CdPt2Ca2 (Immm) by DFT (r2SCAN) => N(E_F) with SOC 0.40 per eV per atom